Calculated properties

According to GGA-PBE, a 2D sheet of GaInSe2 (under an in-plane biaxial strain of -0.75%) has an effective mass of electrons of 0.16 m_0. At the GGA-PBE level, TaPbAsO6 (P312) shows an effective mass of electrons of 0.52 m_0. At the GGA-PBEsol level, ZrPbO3 (Pnma) (+3% strain along [010], no Poisson relaxation) shows an effective mass of electrons of 0.40 m_0. According to GGA-PBEsol, SnSiSe4 (C2) has an effective mass of electrons of 0.37 m_0. At the LDA level, GaInSSe (R3m) (+3% strain along [11-20], no Poisson relaxation) shows an effective mass of electrons of 0.09 m_0. At the PBE+D3(BJ) level, MgS (P6_3mc) (biaxially strained by +2% in the (0001) plane, cell otherwise fixed) shows an effective mass of electrons of 0.26 m_0. According to SCAN, SnSi5C6 (P3m1) has an effective mass of electrons of 0.41 m_0. At the GFN1-xTB (tight binding) level, GeSi11 (Pmm2) (+1% uniaxial strain along [010]) (remark: doubtful) shows an effective mass of electrons of 0.36 m_0. According to LDA, AlIn3N4 (Cm) (-2.25% biaxial strain in the (010) plane, other dimensions held) has an effective mass of electrons of 0.11 m_0. According to GFN1-xTB (tight binding), WMoSe4 (P-6m2) (+1.5% biaxial strain in the (0001) plane, other dimensions held) has an effective mass of electrons of 0.96 m_0. At the AM05 level, InPb2SbO6 (P4/mmm) shows an effective mass of electrons of 0.31 m_0. According to GGA-PBEsol, SnGeSi2O8 (P3m1) has an effective mass of electrons of 0.59 m_0. At the rev-vdW-DF2 level, AlB5N6 (Amm2) (6 GPa) shows an effective mass of electrons of 0.46 m_0. At the GGA-PBEsol level, Ga2AlAs3 (P3m1) (+1.2% biaxial strain in the (0001) plane) shows an effective mass of electrons of 0.05 m_0. According to r²SCAN, Al2GaBAs4 (Cm) (+1.6% [100] uniaxial strain) has an effective mass of electrons of 0.19 m_0. At the LDA level, Ta2O5 (Pbam) shows an effective mass of electrons of 0.65 m_0. According to LDA, ZnMg4O5 (I4/mmm) has an effective mass of electrons of 0.34 m_0. According to GGA-PBE, KBiHf2O6 (Amm2) has an effective mass of electrons of 1.09 m_0. According to r²SCAN, erniggliite (Tl2As2SnS6) has an effective mass of electrons of 0.40 m_0. At the r²SCAN level, ScLu2YO6 (R3) ((11-20)-plane biaxial strain: -1%) shows an effective mass of electrons of 0.55 m_0. At the r2SCAN+rVV10 level, Pb3SeO6 (Cmcm) shows an effective mass of electrons of 0.57 m_0. According to LAK, LaBi2FeO6 (R3) (at 5 GPa) (remark: doubtful) has an effective mass of electrons of 4.13 m_0. According to LAK, Mo2S3Se (P3m1) ((0001)-plane biaxial strain: -1.5%) has an effective mass of electrons of 0.53 m_0. According to WC, GeSiO4 (P63) (at 3 GPa) has an effective mass of electrons of 0.55 m_0.